formula  symmetry  case  method  remark  result
AsIn$_8$P$_6$Sb  Pm  neutral antimony-on-indium antisite defect (Sb$_{In}$) (site 3 of 8), 32-atom cell, μ$_i$ = μ$_i$(pure element)  r2SCAN  -  formation energy 1.97 eV
BeS$_2$Zn(100) surface  Pmn2$_1$  film 10.8 angstroms in thickness  HSE12s  -  electron affinity 2.85 eV
BaIr$_4$Si$_4$(001) surface  I4/m  film 4.1 angstroms in thickness  LDA  -  work function 4.16 eV
HfTiMoCo  F-43m  (110) surface, 6.6 Å film  r2SCAN  -  density of states within about 0.2 eV of the Fermi level 1.155 states/eV per atom
KNa$_2$O$_4$V  I$\bar{4}$2m  -  GW (G₀W₀@PBEsol)  -  computed band gap 6.99 eV
Hf$_2$O  -  (001) thin film, approx. thickness 8 Å, Zr instead of the outermost Hf  HSE06  -  density of states within about 0.2 eV of the Fermi level 0.523 states/eV per atom
Co$_6$Ti$_5$Zn(001) surface  Immm  film 18.6 angstroms in thickness  r2SCAN  doubtful  surface energy 2.60 J/m2
O$_5$Pb$_3$Ti  P2$_1$  silver-on-lead substitution (Ag$_{Pb}$) (site 2 of 3), 8.33% Ag substitution  r2SCAN  -  net spin moment of the cell 1 μB; largest spin moment on one atom 0.428 μB
Au$_3$CuIn$_2$  P4mm  -  LDA  -  density of states within about 0.4 eV of the Fermi level 0.332 states/eV per atom
MgNiSn$_2$  Cmmm  -  GAM  -  computed band gap 0.00 eV
AlRe$_8$Ti$_2$Zr  P3m1  -  PBEsol  -  volume 16.1 Å³/atom
Al$_7$Cu  P4/mmm  neutral copper-on-aluminum antisite defect (Cu$_{Al}$) (site 3 of 4), 32-atom cell, Al-rich growth conditions  SG4  doubtful: it includes the strain energy of another functional's geometry  formation energy 0.23 eV